Calculated properties

At the r2SCAN level, oxygen vacancy with incorporated nitrogen near the interface of amorphous HfO2 on amorphous SiO2, model 2 (in the amorphous HfO2, 0.3 Å away from interface 1) (remark: one site in one model; a metastable level in HSE06; the passivant doesn't stay bonded at the defect; a nearby site is lower; a lower state of another sort isn't counted; includes a wider rearrangement of the stack; its depth differs with its charge; the same calculation in HSE06 missed its lab check) shows a thermodynamic charge-state transition energy (+4/+3) measured from the valence band top of amorphous HfO2 of 1.01 eV.
According to TASK, an O vacancy with added N near the interface of amorphous HfO2 on amorphous Al2O3 (0.1 Å into the amorphous Al2O3 from interface 1) (remark: one site in one model; a metastable level in HSE06; the glass itself may hold the carrier; the defect moves or rebonds away from this site; includes a wider rearrangement of the stack; an unsure charge correction; its depth differs with its charge; the same calculation in HSE06 missed its lab check) has a thermodynamic charge-state transition energy (+4/+3) measured from the valence band top of amorphous HfO2 of 0.56 eV.